## Mn2RuTe6 in P-31m, No. 162
r²SCAN+rVV10 results
quadrupole coupling size (Ru): 7.56 MHz
highest NQR line (Ru): 2.27 MHz
field gradient Vzz (Te): -8.96 ×10²¹ V/m²
field gradient's asymmetry (Te): 0.38

## C9H9ClO in Fdd2, No. 43
r²SCAN+rVV10 results
field gradient Vzz (O): -17.8 ×10²¹ V/m²
field gradient's asymmetry (O): 0.25
quadrupole coupling size (O): 11.0 MHz
highest NQR line (O): 3.27 MHz
field gradient Vzz (Cl): 34.4 ×10²¹ V/m²
field gradient's asymmetry (Cl): 0.13

## Ba2RhPdIn4 in Amm2, No. 38
r2SCAN results
mean Bader basin volume (Ba): 28.0 Å³
mean Bader basin volume (Rh): 24.4 Å³
mean Bader basin volume (Pd): 24.4 Å³
mean Bader basin volume (In): 27.1 Å³

## Ba3Sb2 in R-3c, No. 167
r²SCAN+rVV10 results
mean Bader basin volume (Ba): 36.6 Å³
mean Bader basin volume (Sb): 73.1 Å³

## Sr2Pt2GaAl in Ibam, No. 72
r2SCAN results
interband ε2 (3 eV): 7.7
interband ε2 (5 eV): 4.0

## Ba2ZnCoO2Te2 in P3m1
r²SCAN+rVV10 results
mean Bader basin volume (Ba): 26.8 Å³
mean Bader basin volume (Zn): 15.3 Å³
mean Bader basin volume (Co): 15.3 Å³
mean Bader basin volume (O): 17.7 Å³
mean Bader basin volume (Te): 40.4 Å³

## Cr3MnAs4 in P2/m, No. 10
r2SCAN results
magnetisation: 1.10 T
spin polarisation at Fermi level: 70 %

## WCrCo2 in P4/mmm, No. 123
r2SCAN results
nearest neighbours (Cr–Co): 2.56 Å
nearest neighbours (W–Co): 2.56 Å